Simulation summary

Compound; Space group; System; Functional; Strain energy per atom [meV atom⁻¹]; Shear stress τ [GPa]
GeCN2O; P21; +0.75% shear strain between [100] and [010]; GGA-PBEsol; 0.173; 0.771